First-principles data

| crystal | space group | case | method | remark | result | measured |
|---|---|---|---|---|---|---|
| Zr2PdMn3Al2 | P3m1, No. 156 | under biaxial strain of +1.6% in the (10-10) plane | PBEsol | - | net spin moment 1.0 μB/atom | - |
| BaAu3Cu2 | P6/mmm | - | TM | - | V/N 19 Å³/atom | - |
| ordered Ta0.5Nb0.5STe | P3m1, No. 156 | - | r²SCAN-L | doubtful: it includes the strain energy of another functional's geometry | enthalpy of formation -0.7 eV/atom | - |
| Fe2Sn | P-3m1, No. 164 | FM state | MS0 | - | calculated band gap 0.0 eV | - |
| TaRuW2Mo2 | I4/mmm, No. 139 | lattice fixed to that of TaTiW2Mo2 | HSE06 | - | calculated band gap 0.0 eV | - |
| Sc4Sb2PS | P4/mmm, No. 123 | lattice fixed to that of Sc4Sb2PSe | HSE06 | - | calculated band gap 0.0 eV | - |
| CaCrRh2 | P4/mmm | at 3 GPa | r²SCAN | - | net spin moment 0.7 μB/atom | - |
| Mg4PdZn2 | R-3m, No. 166 | - | HSE06 | - | bulk modulus B 52 GPa | - |
| CaCdMn8As4 | P2/m, No. 10 | - | PBEsol | doubtful | enthalpy of formation -0.2 eV/atom | - |
| BiPTe2S4 | P1, No. 1 | - | PBEsol | - | distance from tellurium to the furthest atom in its first coordination sphere 2.750 angstrom | - |
| InGaNSb | P3m1 | at 3 GPa | optB88-vdW | - | average DOS within approximately ±0.2 eV of the Fermi level 0.262 states/eV per atom | - |
| Ag3Zn2F7 | I4/mmm, No. 139 | at a pressure of 4 GPa | optB88-vdW | - | electron effective mass 0.40 m_e | - |
| Mg2RhAl3 | R-3m, No. 166 | at a pressure of 10 GPa | r²SCAN | - | (V − V0)/V0 -8.088 % | - |
| Ca2MgTl4Al2 | P-1, No. 2 | P-1 site ordering, fraction of unlike pairs = 33% | PBEsol | - | ρ 7.266 g/cc; mean nearest-neighbour distance 2.925 angstrom; lattice constant a 6.117 angstrom; cell length b 8.522 angstrom; cell parameter along the c axis 9.288 angstrom | - |
| Ti3V2N4 | C2/m, No. 12 | at a pressure of 4 GPa | TM | - | average DOS within approximately ±0.2 eV of the Fermi level 0.275 states/eV per atom | - |
| CoSnO3 | R-3, No. 148 | -3% uniaxial deformation along [0001] | rigid-ion Morse (force field) | - | V/N 11 Å³/atom | - |
| Tl2SnF6 | Fm-3m | - | PBEsol | - | electron effective mass 0.62 m_e | - |
| cotunnite HfO2 | Pnma | +2% uniaxial strain along [010], other dimensions held | G0W0+BSE | - | R(589 nm) 15.98 %; n(589 nm) 2.332 | unstrained HfO2 (phase not stated): refractive index = 1.95 (infrared) |
| TiSiO4 | Cmmm, No. 65 | - | HSE06 | - | calculated lowest direct bandgap 2.761 eV; shear modulus (VRH average) 166.3 GPa; E_Hill 414.9 GPa; νH 0.248; longitudinal acoustic velocity (polycrystalline average) 10.74 km s⁻¹; polycrystalline transverse sound velocity 6.223 km s⁻¹ | - |
| Pb2TaNbO7 | Amm2, No. 38 | - | SevenNet-l3i5 (machine-learned potential) | - | enthalpy of formation -2.2 eV/atom | - |
| Ti3SnO8 | P2, No. 3 | ε = +1.5% along [100], all other strain components zero | rigid-ion Morse (force field) | - | energy relative to the unstrained structure 2.557 meV/atom; uniaxial tensile stress (negative in compression) 5.002 GPa | - |
| NbAu2 | P6/mmm | -4.5% biaxial strain in the (11-20) plane | rSCAN | doubtful | mean carrier speed at the Fermi energy 5.826 10⁵ m/s | - |
| BaMn2F6 | P-31m, No. 162 | - | PBEsol | - | maximum atom-resolved spin moment 4.549 μ_B | - |
| Zr2CrWN4 | C2/m, No. 12 | - | PBEsol | - | average DOS within approximately ±0.2 eV of the Fermi level 0.338 states/eV per atom; electron spin polarization in an energy window around EF 13.84 %; maximum atom-resolved spin moment 2.291 μ_B | - |